First-principles data

| Formula | Symmetry | Functional | Energy of formation [eV per atom] |
|---|---|---|---|
| orthorhombic Ta3NiC | Cmcm, #63 | r2SCAN | -0.48 |
| monoclinic Sc4PTe2Se | P2/m, #10 | r2SCAN | -1.59 |
| monoclinic Ce8MnS17 | C2/m, #12 | r2SCAN | -1.97 |
| MnNi2Ir | P4/mmm | r2SCAN | -0.17 |
| tetragonal Ti2NbPd | P4/mmm, #123 | r2SCAN | -0.32 |
| tetragonal Ca2RhCu3Ga4 | P-4m2, #115 | r2SCAN | -0.45 |
| orthorhombic Sc2Te | Immm, #71 | r2SCAN | -0.87 |
| orthorhombic Ca3Zn4Si4 | Immm, #71 | r2SCAN | -0.41 |
| tetragonal Ti4VH10 | I4/m, #87 | r2SCAN | -0.48 |
| orthorhombic ordered Cs0.75Li0.25Br | Pnma, #62 | r²SCAN+rVV10 | -1.96 |
| orthorhombic C5H4INO | Pna21, #33 | r²SCAN+rVV10 | -0.11 |
| CsNaSeF6 | P312 | r2SCAN | -2.34 |
| orthorhombic LiPaZrSe4 | Imma, #74 | r²SCAN+rVV10 | -1.53 |
| rhombohedral Ti4C3Bi | R-3m, #166 | r2SCAN | -0.78 |
| orthorhombic Mg2ZnSnF8 | Cmmm, #65 | r2SCAN | -3.06 |
| orthorhombic RbFeU2S4 | Cmcm, #63 | r2SCAN | -1.54 |
| Ni3CuBe2 | P4/mmm | r2SCAN | -0.30 |
| orthorhombic Ca3AgBi2 | Pnma, #62 | r²SCAN+rVV10 | -0.81 |
| orthorhombic VWMo3 | Cmcm, #63 | r2SCAN | -0.09 |
| tetragonal Li8N2Po | I41md, #109 | r2SCAN | -0.62 |
| monoclinic AgBiGe2O6 | C2/c, #15 | r2SCAN | -1.41 |
| monoclinic Ag2F5 | C2/m, #12 | r2SCAN | -1.25 |
| orthorhombic Ba2RhIrSn4 | Amm2, #38 | r2SCAN | -0.65 |
| rhombohedral ordered TlBr0.2Cl0.8 | R-3m, #166 | r²SCAN+rVV10 | -1.12 |